DFT results

MgZn7Pd4O12 (P-4m2, #115) by hybrid DFT (HSE06) => calculated bandgap 1.36 eV
LiAgAl2Te4 (I-4) by HSE06+D3 => calculated bandgap 2.85 eV
NaSrMg (Imma, #74) by DFT (r2SCAN) => formation energy per atom 0.01 eV atom⁻¹
W2MoReC4 (Amm2, #38) by DFT (r2SCAN) => mean atomic volume 10.3 Å^3/atom
HgP4 (R-3m, #166) by hybrid DFT (HSE06) => min[E_CB2(k) − E_CB1(k)] for k near the CBM (HSE06, up to 5 eV) 0.73 eV
LiMgMn2GeAs (Pmm2, #25) by DFT (r2SCAN) => elastic shear modulus 41 GPa, E 99 GPa
PbCdF6 (R-3, #148) by DFT (r2SCAN) => mean atomic volume 15.6 Å^3/atom
NbSeBr3 (P2/c, #13), (010) face by r²SCAN+rVV10 => ionization energy 5.68 eV
Gd3Au5O12 (P-1, #2) by DFT (r2SCAN) => calculated bandgap 1.73 eV
Ca3Y2As3 (P63/mcm, #193) by DFT (r2SCAN) => ratio of the second-largest to the largest principal plasma energy 0.55, integrated solar absorptance A_sol of an optically flat surface 64 %, light transmittance τv of a layer of thickness 10 nm under daylight illumination 40 %, quasi-static Q_LSPR (−ε1/ε2) at 555 nm 0.00, optical reflectance for 555 nm light 36 %, polarization-dependent reflectance difference (555 nm) 1 points
Cs2SnBr2F4 (I4/mmm, #139) by DFT (r2SCAN) => calculated lowest direct bandgap 4.12 eV
YB4 (P4/mbm) by Meep, on r²SCAN => WGP ER (λ = 365 nm) 17.7 dB, TM transmittance of the wire-grid polarizer at 365 nm 69 %
Ag2MgSiTe4 (I-42m) by r²SCAN+rVV10 => elastic shear modulus 14 GPa, E 37 GPa
Cs2Cd5Sb4 (Cmcm, #63) by r²SCAN+rVV10 => net spin moment 0.00 μB per atom
AlSbO4 (Cmmm), temperature: 300 by hybrid DFT (HSE06) => HSE06 BTE lattice thermal conductivity κL in the best-conducting direction at room temperature 58.04 W/(m K), Tr(κL)/3 of the isotope-pure crystal at room temperature from the phonon Boltzmann equation with HSE06 44.69 W/(m K), relative contribution of four-phonon processes to the scattering of heat-carrying modes at room temperature, from the Boltzmann transport equation with HSE06 2.5 %, cutoff MFP giving half of the total lattice thermal conductivity at room temperature by the BTE with the HSE06 hybrid functional 74.7 nm, lattice thermal conductivity κa at room temperature (Boltzmann transport, HSE06 hybrid functional) 47.59 W/(m K), HSE06-BTE κl ∥ b at room temperature 27.09 W/(m K)
Sc8ZrN6 (R-3, #148) by DFT (r2SCAN) => density 4.16 g cm⁻³, energy above the convex hull of competing phases 30 meV per atom, E_coh 6.18 eV atom⁻¹, Fermi-level density of states 0.33 per eV per atom